W2AlB2 in Cmmm, #65, spin-orbit: if heavy by the bands' velocities (r2SCAN, with PBEsol's spin-orbit correction) -> ωp (r2SCAN + SOC correction, if any) 5.00 eV
ordered Hf0.75Zr0.25N in P6_3/mmc, #194 by the bands' velocities (r2SCAN, with PBEsol's spin-orbit correction) -> ωp (r2SCAN + SOC correction, if any) 3.94 eV